Computed values

With DFT (PBEsol), we obtain for MoPt7 in I4/mmm a calculated E_g of 0.00 eV.